Simulation summary

Formula, Space group, Functional, Result
LiAuO2, No. 98, DFT (r2SCAN), net magnetization 0.00 Bohr magnetons per atom
MgCd4Se5, I-4, "derived from AMSET without the carriers' screening of phonons (r2SCAN's bands fitted to HSE06's, with spin-orbit coupling), and from the phonons' Boltzmann equation (r2SCAN+rVV10)", n-type zT_max at 600 K with κ_lat extrapolated from 300 K 0.108
Sr3Ge2B6O16, P-1, hybrid DFT (HSE06), "a-axis lattice thermal conductivity at 300 K (BTE, HSE06) 3.43 W m⁻¹ K⁻¹; κph,b (300 K, HSE06 BTE) 2.00 W m⁻¹ K⁻¹; c-axis lattice thermal conductivity at 300 K from the Boltzmann transport equation with HSE06 3.79 W m⁻¹ K⁻¹; MFP below which phonons contribute 50% of κ_lat at 300 K (HSE06, BTE) 24.1 nm; average isotopically pure lattice thermal conductivity at 300 K (BTE, HSE06) 3.08 W m⁻¹ K⁻¹; 4-phonon scattering normalised by total scattering for heat-transporting modes at 300 K (phonon Boltzmann equation, HSE06 hybrid DFT) 10.0 %"
orthorhombic zinc silicon nitride, No. 33, Boltzmann equation in r2SCAN, "fraction of the phonon thermal conductivity carried by interband tunneling at 300 K (r2SCAN BTE) 0.40 %; κL,max/κL,min at 300 K (r2SCAN, BTE) 1.18; lattice contribution to the thermal conductivity along the least conducting axis at 300 K, calculated by solving the BTE with the r²SCAN functional 50.96 W m⁻¹ K⁻¹; average phonon linewidth-to-frequency ratio at 300 K from the Boltzmann transport equation with r2SCAN 0.75 %; isotropic average of the lattice thermal conductivity tensor at 300 K (Boltzmann transport, r2SCAN meta-GGA) 54.60 W m⁻¹ K⁻¹; r2SCAN orientationally averaged lattice thermal conductivity κ_lat for 20 nm grains at 300 K 4.76 W m⁻¹ K⁻¹"